Calculated properties

When Ti(N(CH3)2)2Cl adsorbed on Si/Ti-terminated Ti5Si3(0001) is calculated with rev-vdW-DF2 (remark: the program warned about an electronic state), the minimum adsorbate–surface Ti–Si distance is 2.68 Å, the nearest-neighbor distance from adsorbate Ti to surface Ti is 2.69 Å, the minimum adsorbate–surface N–Ti distance is 2.16 Å, the minimum adsorbate–surface Cl–Ti distance is 2.48 Å, the d_max(Ti-N) within the adsorbate is 2.13 Å and the intra-adsorbate C–N bond length is 1.48 Å.